| crystal | symmetry | method | result |
|---|---|---|---|
| triclinic C7H11NO5 | P-1, #2 | r2SCAN+rVV10 | electron mass (along a) 3.2 m_e; electron mass (at 4° from the normal to the ac plane) 38 m_e |
| La2W2O9 | P-1 | r2SCAN | electrons per atom (filled shells, O 2p) 4.8; band centre from the valence band top (filled shells, O 2p) -2.27 eV |
| orthorhombic CrAgCs2S4 | Fddd, #70 | r2SCAN+rVV10 | electrons per atom (filled shells, Cs 5p) 6.0; band centre from the Fermi level (filled shells, Cs 5p) -8.50 eV; electrons per atom (filled shells, Ag 4d) 9.7; band centre from the Fermi level (filled shells, Ag 4d) -4.22 eV; electrons per atom (filled shells, Cr 3d) 4.9; band centre from the Fermi level (filled shells, Cr 3d) -3.09 eV |
| orthorhombic ordered Rb0.75Li0.25Pb | Cmcm, #63 | r2SCAN | energy of formation -0.37 eV per atom |
| triclinic V4GaCu3O14 | P1, #1 | r2SCAN+U | nearest neighbours (V–O) 1.65 Å; nearest neighbours (Ga–O) 1.88 Å; nearest neighbours (Cu–O) 1.91 Å |
| tetragonal AuPt9Fe2 | P4/mmm, #123 | r2SCAN | resistivity times mean free path along worst axis 13.7 ×10⁻¹⁶ Ω m²; spin polarisation of current 27 % |
| MgInGaSn | F-43m | r2SCAN | electrons per atom (filled shells, Ga 4p) 1.9; band centre from the Fermi level (filled shells, Ga 4p) -4.17 eV; electrons per atom (filled shells, Sn 5s) 1.6; band centre from the Fermi level (filled shells, Sn 5s) -6.70 eV; electrons per atom (filled shells, Sn 5p) 2.7; band centre from the Fermi level (filled shells, Sn 5p) -3.08 eV |
| tetragonal GaPbF5 | I4/m, #87 | HSE06 | calculated band gap 6.37 eV |